Computed values

Formula	Symmetry	Method	Result
trigonal BiInSnCl₆	P3̄1c	r2SCAN+rVV10	average net Bader charge per Bi atom 1.75 e; average net Bader charge per In atom 0.85 e; average net Bader charge per Sn atom 1.35 e; average net Bader charge per Cl atom -0.66 e
monoclinic RbNaMnCl₄	P2₁/m	r2SCAN+U+rVV10	average net Bader charge per Rb atom 0.88 e; average net Bader charge per Na atom 0.89 e; average net Bader charge per Mn atom 1.38 e; average net Bader charge per Cl atom -0.79 e